DFT results

| formula | space group | method | result |
|---|---|---|---|
| CuInSnS4 | Imma | DFT-r2SCAN | electron effective mass along [010] 0.34 m₀; m_e* along c 0.42 m₀; m_e*[100] 0.60 m₀ |
| Ga4La3Si2 | C2/m, monoclinic | DFT-r2SCAN | orbital-resolved DOS at E_F for La 5d (eV⁻¹ per La atom) 0.56; orbital-resolved DOS at E_F for La 4f (eV⁻¹ per La atom) 0.056; orbital-resolved DOS at E_F for Ga 4s (eV⁻¹ per Ga atom) 0.009; orbital-resolved DOS at E_F for Ga 4p (eV⁻¹ per Ga atom) 0.12; orbital-resolved DOS at E_F for Si 3p (eV⁻¹ per Si atom) 0.089 |
| SnBaSi2O6 | Cmcm, orthorhombic | r2SCAN + SOC | r²SCAN bandgap including SOC 4.05 eV |
| Al12Mg16Si | Cm, monoclinic | DFT-r2SCAN | Al 3p electron count per atom (filled states) 3.0; E_F-referenced center of mass of the occupied Al 3p partial DOS -3.33 eV; Si 3p electron count per atom (filled states) 3.4; E_F-referenced center of mass of the occupied Si 3p partial DOS -3.36 eV |
| PdRhY3 | P-1, triclinic | DFT-r2SCAN | stiffness coefficient c24 -6.5 GPa; stiffness coefficient c25 -0.3 GPa; stiffness coefficient c26 -5.7 GPa; stiffness coefficient c34 7.2 GPa; stiffness coefficient c35 4.8 GPa; stiffness coefficient c36 6.1 GPa |
| C10H15CaNO9P2 | P-1 | r2SCAN+rVV10 | N quadrupolar coupling constant C_Q (absolute value) 0.865 MHz; highest-frequency N NQR line 0.659 MHz |
| RhRu5Ta2 | Pbam, orthorhombic | DFT-r2SCAN | V/N 14.5 Å3/atom |
| C2H4F7OSb | P21/c | r2SCAN+rVV10 | V/N 11.0 Å3/atom |